Calculated properties

(011̄5)-oriented B₂Ca₃Pd₇ surface (No. 166) / r2SCAN (remark: perhaps lowered by a distortion) / surface energy σ: 1.27 J/m^2
(201̄)-oriented Cu₂Ga₃Sr₃ surface (No. 12) / r2SCAN / surface energy σ: 0.71 J/m^2
(001)-oriented O₃₁SeSn₁₆ surface (No. 42) / r2SCAN / surface energy σ: 1.07 J/m^2
(211)-oriented LaLi₄Pd₂ surface (No. 136) / r2SCAN / surface energy σ: 0.73 J/m^2
(0001)-oriented MnSe₄Si₂ surface (No. 166) / r²SCAN+rVV10 / surface energy σ: 0.16 J/m^2
Mo6Co7 (R-3m), (10-11) surface / r2SCAN / surface energy σ: 2.97 J/m^2
(112̄0)-oriented As₂Ca₃ surface (No. 167) / r2SCAN / surface energy σ: 0.77 J/m^2
(001)-oriented CaMg₂₄Ni₄O₃₂Zn₃ surface (No. 139) / r²SCAN+U / surface energy σ: 0.91 J/m^2
(112̄0)-oriented MnNbSi surface (No. 189) / r2SCAN / surface energy σ: 2.49 J/m^2
(101̄1)-oriented hexagonal Pt₂Si surface / r2SCAN / surface energy σ: 1.58 J/m^2
(010)-oriented AgAlMg₂S₄ surface (No. 31) / r2SCAN / surface energy σ: 0.57 J/m^2
(112)-oriented Al₂Mg₆Sr surface (No. 123) / r²SCAN+rVV10 / surface energy σ: 0.82 J/m^2
(001)-oriented C₅Ti₄W surface (No. 87) / r2SCAN / surface energy σ: 1.60 J/m^2
(100)-oriented Bi₈Ni₇VY₈ surface (No. 216) / r2SCAN / surface energy σ: 1.09 J/m^2
Fe5Co (Cmmm), (150) surface / r2SCAN / surface energy σ: 2.66 J/m^2
Cd15Be8ZrO24 (P1), (13-1) surface / r2SCAN / surface energy σ: 0.80 J/m^2
MgCdSeS (Pca21), (100) surface / r2SCAN / surface energy σ: 0.47 J/m^2
(103)-oriented Ba₁₅Cu₃₂O₃₂Pb surface (No. 119) / r2SCAN / surface energy σ: 0.71 J/m^2
(201̄)-oriented Ba₃P₄Zn₂ surface (No. 12) / r2SCAN / surface energy σ: 0.53 J/m^2
La8Sn5Bi (I-4), (110) surface / r²SCAN+rVV10 / surface energy σ: 1.09 J/m^2
(111)-oriented BNi₅Si surface (No. 125), spin polarization neglected / r2SCAN / surface energy σ: 2.49 J/m^2
V3Si (P42/n), (110) surface / r2SCAN / surface energy σ: 2.24 J/m^2
(101)-oriented MgN₅Zr₄ surface (No. 12) / r2SCAN / surface energy σ: 1.49 J/m^2
(101̄0)-oriented Hf₅NiSn₃ surface (No. 193), spin polarization neglected / r2SCAN / surface energy σ: 1.40 J/m^2
Y4PtS2 (Cmcm), (011) surface / r2SCAN / surface energy σ: 0.90 J/m^2
(101̄1)-oriented OsRe surface (No. 187) / r2SCAN / surface energy σ: 3.76 J/m^2
(011̄2)-oriented BrClPt surface (No. 166) / r²SCAN+rVV10 / surface energy σ: 0.16 J/m^2
(110)-oriented AlCdZr₂ surface (No. 123) / r2SCAN / surface energy σ: 1.78 J/m^2
(100)-oriented Ag₂O₄SiZn surface (No. 7) / r2SCAN (remark: may be polar) / surface energy σ: 0.83 J/m^2
(112̄1)-oriented Bi₂Er₃Ho₃Mn surface (No. 189) / r2SCAN / surface energy σ: 1.07 J/m^2
Hf8C3N2 (C2/m), (20-1) surface / r2SCAN / surface energy σ: 1.93 J/m^2
(101)-oriented InO surface (No. 139) / r2SCAN / surface energy σ: 0.68 J/m^2